DFT results

β-SnF2 by r²SCAN → mean Bader charge (Sn) 1.61 e, mean Bader charge (F) -0.80 e
RbV3Sb5 (P6/mmm) by r²SCAN+rVV10 → colour CIELAB (L*) 69, colour CIELAB (a*) 2, colour CIELAB (b*) 1, colour CIELAB (C*) 2